Computed values

gaseous SiHEt3⁺, doublet, cation of: triethylsilane
functional: ωB97X-D3(BJ)
vibrational zero-point energy: 5.549 eV

(101) surface of α-cristobalite SiO₂ with a single-silanol density of 4.9 nm⁻², Cl atom (bonded to V; accepting an H bond from O; one of 3 alike) of intact adsorbed VOCl3, coverage 0.61 per nm²
functional: r²SCAN on r²SCAN+rVV10 geometries
ground-state q_Bader(Cl): -0.50 e
final-state partial charge on Cl from Bader analysis, including the charge of the core hole: 0.10 e
adsorbate's uptake of Bader electrons in response to core ionisation (overstates the charge transfer): 0.10

nitrogen substituting for oxygen in amorphous InGaZnO₄ generated with a cooling rate of 3 K/ps, at an O site originally bonded to Ga at 1.85 Å, Zn at 1.96 Å, In at 2.16 Å, In at 2.38 Å
functional: HSE06 (relaxed in HSE06)
remark: a learned potential made the glass; not checked against measurements, and a related check on crystals missed; one site in one model
effective U parameter (correlation energy): -0.80 eV

Mo (110), bare, HfCl4 adsorbed on a full inhibitor layer of trimethoxy(propyl)silane (bound by Si(nPr)(OMe)3 → SiC5H13O2* + CH2O* + ½ H2; 2.0 per nm²), less one molecule per cell,, 1.54 nm² cell
functional: r²SCAN+rVV10
remark: not checked against measurements; it binds more strongly between the inhibitors
molecular ΔE_ads (negative for binding): -2.78 eV

aqueous conversion of [MoO2(C6H5O7)(OH)]²⁻ (distorted octahedral, singlet, ligand bound by 1 alcohol O and 2 carboxyl O, protonated at carboxyl O) to [MoO2(C6H5O7)(OH)(H2O)]²⁻ (octahedral, singlet, ligand bound by 1 alcohol O and 1 carboxyl O, protonated at carboxyl O), balanced by liquid water; ligand, in any protonation state: citrate
functional: r²SCAN-D4/SMD//B3LYP-D4 with no outer waters
remark: not checked against measurements
standard Gibbs free energy change at 25 °C: 32.6 kJ mol⁻¹

the reaction CH3CHOH* → CH2CHOH* + H* on Rh(111)
functional: r²SCAN+rVV10//rev-vdW-DF2
remark: not checked against measurements; the slab's lower magnetic state isn't used
ΔEr (each adsorbed species calculated separately): -0.27 eV

β-SiC, Cu_Si center, neutral, 3 unpaired electrons
functional: r²SCAN + T-matrix and Boltzmann transport
remark: this method missed its lab check; leaves out scattering by the defect's spin or reorientation; may not be converged in the phonon mesh
phonon thermal conductivity at room temperature and a defect density of 1 × 10¹⁷ cm⁻³: 503 W/m-K
300 K lattice thermal conductivity at a defect density of 1E18 cm-3: 485 W/m-K
phonon contribution to the thermal conductivity at room temperature with 1 × 10¹⁹ defects per cm³: 406 W/m-K
lattice heat conductivity for 1 × 10²⁰ defects per cubic centimetre at room temperature: 239 W/m-K
κph (T = 300 K, n_def = 1 × 10²¹ cm⁻³): 107 W/m-K

the gas-phase ion-pair formation e⁻ + SeH(SiH3) → SeH⁻ + SiH3⁺ + e⁻
functional: ωB97M-V//ωB97X-D3(BJ)
remark: not checked against measurements
thermodynamic energy threshold E_thr at 0 K: 9.11 eV

the reaction Ti(N(CH3)2)2Cl2* + H* → Ti(N(CH3)2)Cl2* + HN(CH3)2* on N/Ti-terminated TiN(100)
functional: RPBE//rev-vdW-DF2
remark: this method puts whole depositions too far uphill
ΔEr (each adsorbed species calculated separately): 0.02 eV

amorphous 1:1:2 indium-gallium-zinc oxide, O atom (bonded to 1 Ga and 2 Zn; to 2 Ga and 1 Zn without the defect; 3.24 Å from the defect) at an O vacancy (charge +2; the missing O was bonded to 1 In, 1 Ga and 2 Zn; nearest metals Zn at 2.4 Å, In at 2.5 Å, Zn at 2.7 Å, Zn at 2.9 Å and Ga at 3.0 Å)
functional: HSE06 on r²SCAN geometries
remark: such values missed their lab check; a learned potential made the glass; includes a lasting rearrangement of the glass
¹⁷O QCC (C_Q): 5.04 MHz

otherwise clean Si(001)-2x1 strained in plane by −3.0%, reaction SiH2* → SiH* + H* (decomposition of an adsorbed fragment; the group's H moves to a surface Si atom that is bonded to its site) bridging neighbouring atoms of two dimers in one row (Si and Si), 2.22 nm² cell
functional: RPBE//r²SCAN+rVV10
remark: not checked against measurements
reaction energy to the product, at the best site found: -0.51 eV

alpha-Al₂O₃ (space group R3̄c), Mg_Al center, charge +1, spin 1, about C1 symmetry, nucleus: Al with 6 O at 1.83 to 1.99 Å, 6.31 Å from the atom with the most spin
functional: DD-PBE0 on HSE06 geometries
remark: the isotropic part lacks core polarization
²⁷Al isotropic hyperfine coupling constant: -12.3 MHz
axial hyperfine coupling constant b of ²⁷Al with A∥ = a + 2b: 0.48 MHz

the gas-phase dissociative ionization e⁻ + FeF3 → FeF2 + F⁺ + 2 e⁻
functional: CCSD(T)//ωB97X-D3(BJ)
remark: not checked against measurements
thermodynamic energy threshold E_thr at 0 K: 21.06 eV

clean Cu(111) compared with amorphous SiO₂ with an OH density of 4.1 nm⁻², initial uptake of tetrakis(dimethylamido)hafnium after the inhibitor benzotriazole (100 Pa; a full layer wherever it stays), precursor at 10 Pa
functional: transition-state theory on r²SCAN+rVV10 (no better than guessing on published processes)
remark: this method missed its lab check on sticking probabilities; first steps on ideal surfaces, not a film's selectivity; one patch of a glass that a learned potential made; the slab has a lower form; this approach missed its lab check on selectivity; uptake on Cu(111) is rough; uptake on SiO2 may be too low
base-10 logarithm of the uptake rate on Cu(111) relative to SiO₂ at 250 °C: -33.9
base-10 logarithm of the uptake rate on Cu(111) relative to SiO₂ at 350 °C: -28.5

single-layer NbOCl₂ with the NbOI₂-type structure, at +4% strain along the metal-oxygen chain axis with the other axis held, in a form with no polar shift, on the polar form's lattice
functional: r²SCAN
remark: not checked against measurements
E − E_polar: 427.28 meV per 8-atom cell

amorphous HfO2 with 6.7 OH per nm², reaction [C4H9S]* + Hf(OtBu)4 → OtBu* + [C4H9S]Hf(OtBu)3 (Hf(OtBu)4 = tetrakis(tert-butoxo)hafnium) at a full inhibitor layer of butanethiol (bound by BuSH + OH* → C4H9S* + H2O; 3.3 per nm²), 1.19 nm² cell
functional: ωB97M-V//r²SCAN+rVV10
remark: not checked against measurements; one patch of a glass that a learned potential made; the separated products may be too high
reaction energy from the separated reactants to the separated products: 0.32 eV

gaseous Pt(iPr-fmd)2, iPr-fmd: N,N'-diisopropylformamidinato
functional: PBE0-D3(BJ)
permanent dipole moment: 0.35 D
highest occupied molecular orbital (HOMO) energy: -4.92 eV
theoretical HOMO/LUMO gap, ΔEH-L: 4.73 eV
zero-point vibrational correction: 1140.4 kJ mol⁻¹
entropy at 298 K and standard pressure: 685 J/(mol K)
strongest IR band position (harmonic): 1649 cm⁻¹

aqueous conversion of [MoO3(C9H6NO)(H2O)]⁻ (distorted octahedral, singlet, ligand bound by 1 phenolic O and 1 ring N) to [MoO3(C9H6NO)]⁻ (trigonal bipyramidal, singlet, ligand bound by 1 phenolic O and 1 ring N), balanced by liquid water; ligand, in any protonation state: 8-hydroxyquinolinate
functional: LC-ωPBE-D3(BJ)/SMD//B3LYP-D4 with no outer waters
remark: not checked against measurements
standard Gibbs free energy change at 25 °C: -15.5 kJ mol⁻¹

rocksalt MgO, Feᵢ center
functional: DD-RSH-CAM
remark: a lower state may be missing; this method missed its lab check on levels
emission FWHM at room temperature for hole capture in charge state +1: 0.82 eV

insertion channel of the gas-phase SiCl₂ + WOCl₄ reaction leading to WO(SiCl₃)Cl₃
functional: ωB97X-D3(BJ)
distance in the product between the formerly bonded W and Cl atoms: 3.91 Å
W–Cl Mayer bond order in the product (broken bond): 0.03
new W–Si bond length in the product: 2.57 Å
Mayer bond order of the product's new tungsten–silicon bond: 0.83
new Si–Cl bond length in the product: 2.03 Å
Mayer bond order of the product's new silicon–chlorine bond: 1.22

β-Si₃N₄ (space group P6₃/m), Au_Si center, charge -3, Au relaxed off the site, no free-carrier scattering, 1e20 defects/cm³, 300 K, relaxation-time approximation
functional: HSE06 (partly with r²SCAN force constants) + T-matrix and Boltzmann transport
remark: the same calculation in r2SCAN missed its lab check on dopants that give free carriers; the defect's scattering is probably a little low; this method makes the pure crystal's conductivity far too high
frequency below which phonons carry 50% of the heat: 4.9 THz
phonon mean free path Λ corresponding to a normalized cumulative thermal conductivity of 50%: 45 nm

ion-pair production in the gas phase (e + SnCl₂ → SnCl⁺ + Cl⁻ + e)
functional: CCSD(T)//ωB97X-D3(BJ)
remark: not checked against measurements
thermodynamic energy threshold E_thr at 0 K: 7.53 eV

amorphous 1:3:2 indium-gallium-zinc oxide, O atom (bonded to 3 Ga; 3.24 Å from the defect) at an O vacancy holding one H (charge -1; as H on metal; the missing O was bonded to 1 In, 1 Ga and 2 Zn; nearest metals Zn at 1.4 Å, Ga at 1.6 Å, Zn at 2.3 Å, In at 2.4 Å and Ga at 3.4 Å)
functional: LAK on r²SCAN geometries
remark: such values missed their lab check; a learned potential made the glass; it may ionize in a larger cell; metals trap two of the electrons, and in HSE06 such forms are almost never as stable as charge +1
¹⁷O QCC (C_Q): 5.13 MHz

N on O's site near the interface of amorphous Al2O3 on bixbyite In2O3(001), 2.5 Å into the bixbyite In2O3 from interface 1
functional: HSE
remark: one site in one model; a metastable level; this method missed its lab check
charge-transition level (+3/+2) above the valence band edge of bixbyite In₂O₃: 1.58 eV
charge-transition level (+2/+1) above the valence band edge of bixbyite In₂O₃: 1.75 eV
charge-transition level (+1/0) above the valence band edge of bixbyite In₂O₃: 1.37 eV

zincblende Si₀.₅Ge₀.₅, (v_Si + B_Ge) complex, an ordered alloy, charge 0, spin 1/2, about Cs symmetry, nucleus: Si with 4 Ge at 2.39 to 2.43 Å, 5.95 Å from the atom with the most spin, mean of 2 alike
functional: DD-PBE0 on HSE06 geometries
net spin within the atom's Voronoi cell: 0.031 electrons

gas-phase reaction SiBrI3 → SiI3 + Br
functional: ωB97M-V//PBE0-D3(BJ)
remark: not checked against measurements
enthalpy change for the reaction at 298 K: 342.7 kJ mol⁻¹

third intermediate in the aqueous cleavage of the Si-N bond of Si(CH3)(NH2)2-NHSiH3 (a cluster model of SiCN) by HF with H3O⁺, 3 further explicit waters, etchant at 1 mol/L, its parts already together, associative path; at this point: adduct
functional: ωB97M-V/SMD//B3LYP-D4
Wiberg bond index of the Si–N bond to the leaving group: 0.44
central Si atomic charge (IAO): 1.72 e
leaving N atom charge (IAO): -0.94 e
Wiberg bond index of the newly formed Si–F bond: 0.58

polar orthorhombic (Pca21) Hf₀.₅Zr₀.₅O₂ with La on 3.12% of the cation sites and Ta on 3.12% of the cation sites, stress-free, one quasi-random Hf15Zr15LaTaO64 cell, uniform polarization reversal with the polar and spacer layers swapping roles
functional: LDA
remark: not checked against measurements
energy difference between the reversed and initial states at fixed dopant positions: -0.8 meV per formula unit
spontaneous polarization Ps (half the switched charge along c): 55.6 μC/cm²

oxidative addition reaction RhCl(CO) + N₂H₄ → Rh(NH₂)₂Cl(CO) in the gas phase
functional: transition-state theory with Eckart tunneling on ωB97M-V//ωB97X-D3(BJ)
remark: this method missed its lab check on rates; part of the path wasn't followed, so the barrier may be higher; needs a change of spin, so may be far slower; a far lower saddle may exist; may be far slower at low pressure; another path may be far faster
log10 of the high-pressure-limit rate constant (cm³ molecule⁻¹ s⁻¹) for the triplet pathway at 100 °C: -23.7
log10 of the high-pressure-limit rate constant (cm³ molecule⁻¹ s⁻¹) for the triplet pathway at 200 °C: -21.6
log10 of the high-pressure-limit rate constant (cm³ molecule⁻¹ s⁻¹) for the triplet pathway at 300 °C: -20.1
log10 of the high-pressure-limit rate constant (cm³ molecule⁻¹ s⁻¹) for the triplet pathway at 400 °C: -19.0

the reaction CHNH* → HCN* + H* on Si-terminated tetragonal MoSi2(112)
functional: harmonic transition-state theory on RPBE//rev-vdW-DF2
decadic logarithm of the forward rate coefficient in s⁻¹ at 200 °C: 4.7
decadic logarithm of the forward rate coefficient in s⁻¹ at 300 °C: 6.2
decadic logarithm of the forward rate coefficient in s⁻¹ at 400 °C: 7.3

thermal-mode ALD Ru on Ru(101̄5) (precursor: RuO₄, co-reactant: N₂H₄), doses: 10 Pa for 2 s then 100 Pa for 10 s, with 5 s purges
functional: a mean-field microkinetic model on optB88-vdW//rev-vdW-DF2 (worse than guessing on published processes)
remark: this model missed its lab check; every site acts as a step edge in the model; no growth of Ru; that may be false, as this functional puts deposition too far uphill; not yet steady
net growth per cycle of ruthenium at a deposition temperature of 100 °C: 0.00 atoms/nm²

cleavage of the Ge–Si bond by aqueous HF₂⁻ in the Ge(SiH₃)(OH)₂-SiH₃ cluster model of SiGe, no further explicit waters, etchant at 1 mol/L, associative path
functional: r²SCAN-D4/SMD//B3LYP-D4
remark: this method missed its lab check; with so few waters the separated reactants lie too high, so the etchant seems too reactive; ωB97M-V's barriers for Ge and SiGe are far above those from measured etch rates
Gibbs free energy barrier at 25 °C (largest rise from the reactants or any preceding minimum): 117.7 kJ mol⁻¹
log10 k (Eyring, per bond, k in s⁻¹, 25 °C, 1 M etchant): -7.8